At the r²SCAN+SOC level, the (100) surface plane of LaSc2Ga2 [I4/mmm] (6.6 Å thin film) shows a theoretical VBM–CBM gap of 0.00 eV.

At the HSE06 level, the (10-10) surface plane of Sc2RuAl3 [P63/mmc] (4.6 Å thin film) shows a WF of 3.54 eV.

According to PET-OMat-S (machine-learned potential), WNi12Zn3 [P4/mmm] has a stiffness matrix element C44 of 115.3 GPa and a VRH Poisson's ratio of 0.312.

At the r2SCAN level, the (111) surface plane of Rb2TaCl6 [Fm-3m] (5.7 Å thin film) shows a theoretical VBM–CBM gap of 0.00 eV.

At the r2SCAN level, SnGe3 [C2] shows a mean density of states in a window of roughly ±0.4 eV centred on EF of 0.033 states/eV per atom.

According to PBEsol, Pb4Sn4Se2Te3S3 [C2/m] has a bulk modulus B0 of 53 GPa.

At the r2SCAN level, Li substituting for Mg in MgO2 [Pa-3] (1 in 16) shows an a of 4.833 Å, an avg. dopant–NN distance (6 neighbors) of 2.105 Å and a relative variation of the volume per atom of -0.064 %.

At the optB88-vdW level, neutral V_Sr (site 1 of 2) in Sr3TiFe2O9 [P-3m1] (relative to the pure elements, supercell of 45 atoms) (remark: doubtful: it includes the strain energy of another functional's geometry) shows a ΔEf of 8.75 eV.

At the HSE06 level, neutral Pt_V in VRuCoPt [Pmmm] (32-atom simulation cell) shows a mean density of states in a window of roughly ±0.4 eV centred on EF of 0.503 states/eV per atom.

At the SG4 level, a (001) film of Zr2ZnC (about 9 Å thick (on the ordered crystal's own axes), with Cd for the outermost Zn) shows a mean density of states in a window of roughly ±0.2 eV centred on EF of 0.554 states/eV per atom.

According to HSE12s, the (110) surface plane of Ir4Co [I4/m] (12.6 Å thin film) has a theoretical VBM–CBM gap of 0.00 eV.

At the vdW-DF3-opt2 level, LaPdPb [P-62m] shows a mean density of states in a window of roughly ±0.2 eV centred on EF of 0.370 states/eV per atom.

According to r²SCAN+D3(BJ), a 2D form of YHBrI [P63mc] (thickness of 3 layers) has a theoretical VBM–CBM gap of 3.39 eV.

At the PBEsol level, CoPd5 [Cmmm] shows a longitudinal wave velocity of the polycrystalline aggregate of 5.128 km s⁻¹, a polycrystalline transverse sound velocity of 2.560 km s⁻¹ and a Debye temperature from elastic constants of 354.7 K.

At the HSE06 level, neutral Au_i in CaPd4Au8 [C2/m] (26-atom simulation cell) shows a mean density of states in a window of roughly ±0.4 eV centred on EF of 0.264 states/eV per atom.

At the AM05 level, KAlSeS [C2] shows a median photon energy of the optical transitions of 6.614 eV.

At the vdW-DF3-opt2 level, SnTe2 [P42/nmc] (remark: doubtful: it relaxed to a cell whose proportions differ from the given one's by over 8%) shows a mean density of states in a window of roughly ±0.4 eV centred on EF of 0.358 states/eV per atom.

According to DD-RSH-CAM, Rb5NaO2Te [P4/mmm] has a theoretical maximum bandgap in the neighbourhood of the Fermi energy of 3.034 eV and a theoretical gap between the highest occupied and lowest unoccupied levels of 3.034 eV.

At the r²SCAN+D3(BJ) level, neutral V_Te (site 1 of 3) in Ga4Al4Te3Se5 [P3m1] (48-atom simulation cell) shows a mean radial shift ⟨Δr⟩ of the defect's first neighbours (negative if inward) of -0.474 Å and a maximum host-atom displacement Δr_max of 0.492 Å.

According to PET-OMat-S (machine-learned potential), ScInCS [P2/m] has a Sc2CS–In2CS mixing energy (R-3m endmembers as reference) of 38.74 meV/atom.

At the PET-OMat-S (machine-learned potential) level, CuAg4Al4 [I4/mmm] shows a Voigt–Reuss–Hill shear modulus of 23.98 GPa, a VRH Young's modulus of 66.06 GPa, a stiffness matrix element C11 of 116.4 GPa, a stiffness matrix element C12 of 80.13 GPa, a stiffness matrix element C13 of 74.57 GPa and a stiffness matrix element C33 of 117.6 GPa.

According to PBEsol, neutral v_V in AgVF6 [P42/mcm] (relative to the pure elements, supercell of 32 atoms) has a ΔEf of 15.62 eV.

At the N12 level, Y2AuZn [P4/mmm] shows a mean density of states in a window of roughly ±0.4 eV centred on EF of 0.749 states/eV per atom.

According to r2SCAN, the (10-10) surface plane of Y3PtIn5 [P-62m] (19.2 Å thin film) has a mean density of states in a window of roughly ±0.2 eV centred on EF of 0.417 states/eV per atom.